crystal & space group & system & theory & remark & result \\
\hline
BaReO3Cl3 & Cc & - & r²SCAN+rVV10 & - & E$_{form}$ -2.05 eV per atom \\
MgTi2Se4 & Fd-3m & double counting: fixed, kelvin: 600 & PBEsol+DMFT at 600 K with a fixed double counting, paramagnetic & - & energy gap from paramagnetic DMFT 0.0 eV; DFT+DMFT mass enhancement factor 2.3; γ per formula unit (DMFT) 61.0 mJ/(mol K²); maximum persistent local magnetic moment along one axis in the paramagnetic state (DMFT) 0.8 Bohr magnetons; maximum instantaneous local moment along a single axis (DMFT) 1.57 Bohr magnetons \\
monoclinic Fe$_{2}$TiO$_{4}$ (iron titanium oxide) & #12 & - & a test of r²SCAN+U's magnetic order (no splitting calculated) & - & HSE06-calculated average altermagnetic (AM) splitting of opposite-spin bands 0.000 eV \\
trigonal Pb$_{2}$MgF$_{6}$ (lead magnesium fluoride) & #164 & - & r²SCAN+rVV10 & - & D$_{calc}$ 7.94 g/cm^3; atomization energy per atom 4.46 eV per atom \\
tetragonal Mg$_{2}$TiF$_{6}$ (magnesium titanium fluoride) & #136 & - & r²SCAN & the magnetic order is undecided & maximum local magnetic moment 1.38 Bohr magnetons; spontaneous magnetization 0.22 T; ferromagnetic stabilization energy relative to the lowest competing magnetic order 0.0 meV per magnetic atom \\
trigonal Na$_{3}$LuBr$_{6}$ (sodium lutetium bromide) & #163 & - & GGA-PBE & - & D$_{calc}$ 3.72 g/cm^3; energy above the convex hull of competing phases -2 meV/atom; atomization energy per atom 3.26 eV per atom \\
cubic TiIrSn intermetallic & #216 & - & r²SCAN & - & calculated band-gap energy 0.00 eV \\
orthorhombic Bi$_{3}$O$_{4}$Br$_{2}$ & #65 & non-spin-polarized & r²SCAN+rVV10 & - & D$_{calc}$ 8.54 g/cm^3; atomization energy per atom 3.63 eV per atom \\
orthorhombic PbLuAuSe$_{3}$ (lead lutetium gold selenide) & #36 & - & HSE & - & calculated band-gap energy 1.52 eV \\
trigonal AgPdTe$_{2}$ (silver palladium telluride) & #164 & - & r²SCAN+rVV10 & - & calculated band-gap energy 0.00 eV \\
tetragonal NbBO$_{4}$ & #88 & - & r²SCAN & - & E$_{form}$ -2.60 eV per atom \\
monoclinic Na$_{3}$TiCl$_{6}$ (sodium titanium chloride) & #14 & - & r²SCAN+U & the magnetic order is undecided & net magnetization 0.10 μB per atom \\
triclinic Rb$_{4}$Bi$_{5}$Se$_{10}$ (rubidium bismuth selenide) & #2 & - & r²SCAN+rVV10 & - & D$_{calc}$ 5.82 g/cm^3; atomization energy per atom 3.06 eV per atom; electronic density of states at the Fermi level N(E$_{F}$) 0.735 per eV per atom \\
hexagonal Ta$_{5}$B$_{12}$ (tantalum boride) & #191 & - & GGA-PBE & - & D$_{calc}$ 10.66 g/cm^3; energy above the convex hull of competing phases -48 meV/atom; atomization energy per atom 7.47 eV per atom; electronic density of states at the Fermi level N(E$_{F}$) 0.18 per eV per atom \\
U2Ni21B6 & Fm-3m & - & r²SCAN & - & D$_{calc}$ 10.04 g/cm^3; energy above the convex hull of competing phases -23 meV/atom; atomization energy per atom 5.33 eV per atom; electronic density of states at the Fermi level N(E$_{F}$) 0.77 per eV per atom \\
tetragonal UAsN & #129 & - & r²SCAN+rVV10 & - & atomic volume 16.2 Å³/atom \\
LiMg2MnO4 & C2/m & - & GGA-PBE & - & E$_{form}$ -2.19 eV per atom \\
GdAl2C2 & P-3m1 & - & r²SCAN & - & compression modulus 153 GPa \\
orthorhombic ZnBrCl & #36 & - & HSE06+D3 & - & calculated band-gap energy 4.94 eV \\
ScZr2NbCo2 & Fmm2 & - & GGA-PBEsol & - & E$_{form}$ -0.20 eV per atom \\
tetragonal BeCN$_{2}$ & #119 & - & GGA-PBE & - & E$_{form}$ -0.43 eV per atom \\
orthorhombic TaCoSi (tantalum cobalt silicide) & #62 & - & GGA-PBE & - & modulus of rigidity 134.5 GPa; elastic modulus 338 GPa \\
LaRh2Ga3 & Cmmm & - & GGA-PBE & - & atomic volume 18.3 Å³/atom \\
tetragonal Os$_{2}$VAl intermetallic & #123 & - & r²SCAN & - & atomic volume 13.5 Å³/atom \\